r2SCAN+rVV10 gives Zn-Hf co-doped h-BN-like AlN (16.7% Zn, 16.7% Hf of cation sites), constrained to be planar (clamped to the wurtzite phase's (0001) plane at -3% biaxial strain, one quasi-random Al32Zn8Hf8N48 cell) an effective CN of Al of 3.3, an average bond length of Al of 1.794 Å, an effective CN of Zn of 3.2, an average bond length of Zn of 1.907 Å, an effective CN of Hf of 4.0 and an average bond length of Hf of 2.021 Å.
harmonic transition-state theory on RPBE//rev-vdW-DF2 predicts that HI* → H* + I* on CO-precovered Ir(111) (7.8 CO/nm²) (1.03 nm² cell) (remark: the layer rearranges into a higher form than its reference, and a lower one may exist; any barrier to entering the layer is left out; the saddle is mainly another motion than the bond's breaking) has a log10 of the unblocked reaction probability per gas-surface encounter at 300 °C (no blocking by the layer) of -9.9.
DFT (r2SCAN) gives oxygen-site fluorine adjacent to titanium-site magnesium (FO–MgTi) in tetragonal SrTiO$_3$ in No. 140 (charge -1, on the O site with 2 Ti at 1.96 Å and 4 Sr at 2.76 Å) an O Bader charge (mean of 4 atoms, 2.2 Å from defect centre) of -1.33 e, a Sr Bader charge (mean of 2 atoms, 2.9 Å from defect centre) of 1.63 e, a Sr Bader charge (mean of 2 atoms, 3.0 Å from defect centre) of 1.62 e, a Q_O (Bader, single atom at r = 3.0 Å from the defect centre) of -1.33 e, a Q_Ti (Bader, single atom at r = 3.1 Å from the defect centre) of 2.27 e and a Q_O (Bader, single atom at r = 3.4 Å from the defect centre) of -1.31 e.
CCSD(T)//ωB97X-D3(BJ) predicts that gaseous V(iPr)Cl3 (name: trichloro(isopropyl)vanadium) (remark: not checked against measurements; this method's vertical and adiabatic electronic energies are in an impossible order, so at least one is poor) has a first adiabatic ionization energy (cation relaxes to a rearranged structure) of 8.52 eV.
DFT (r2SCAN) gives nitrogen-site carbon adjacent to a hydrogen interstitial defect (C$_\text{N}$–H$_\text{i}$) in c-BN (charge 0, Cs symmetry, local vibrational mode: the 2nd highest of 2, a bend or wag of H across its bond to C) a proportion of the vibrational mode's kinetic energy localised on the hydrogen of the defect of 0.81, a fraction of the mode's kinetic energy on a B atom 1.40 Å from the defect's H atom (larger fraction of 2 such atoms) of 0.07, a squared amplitude of the normalised mass-weighted eigenvector on a B atom 1.40 Å from the defect H, smaller of 2 such values of 0.07, a proportion of the vibrational mode's kinetic energy localised on the carbon of the defect of 0.04 and a vibration angle of the defect's H atom from a ⟨110⟩ direction of 0 degrees.
ωB97M-V//ωB97X-D3(BJ) gives the gas-phase ligand exchange Ti(N(CH3)2)2Cl2 + Si2H6 → TiH(N(CH3)2)Cl2 + CH3N(CH3)SiH2SiH3 an Eckart tunneling correction factor for the highest transition state at 100 °C of 1, an Eckart tunneling correction factor for the highest transition state at 200 °C of 1, an Eckart tunneling correction factor for the highest transition state at 300 °C of 1 and an Eckart tunneling correction factor for the highest transition state at 400 °C of 1.
r2SCAN ΔSCF on r2SCAN+rVV10 geometries gives a surface Si atom (bonded to 2 Si and 4 Ti, and to S of the adsorbate; level with the adsorbate-free surface's top heavy atom) beside intact adsorbed SO2 on clean (001) face of TiSi$_2$ in the C54 structure (coverage 0.64 per nm²) (remark: its lab check passed, but had no case like this; the thin slab distorts; the surface is metastable, as it has a lower form; at best metastable, as a reacted form is lower) a Si 2p3/2 core-level binding energy relative to E$_F$ (calibrated against one experimental peak) of 99.39 eV, a Si 2p3/2 CLS relative to the substrate component of 0.42 eV, a Si 2p3/2 initial-state shift vs. the substrate line of 0.42 eV and a final-state component of the Si 2p3/2 CLS (referenced to the substrate line) of 0.00 eV.
DD-RSH-CAM gives a palladium interstitial defect (Pd$_\text{i}$) in orthorhombic GeSe a d$_{min}$(Pd–Ge), q = +2 of 2.37 Å, a d$_{min}$(Pd–Ge), q = +1 of 2.40 Å and a d$_{min}$(Pd–Ge), q = 0 of 2.40 Å.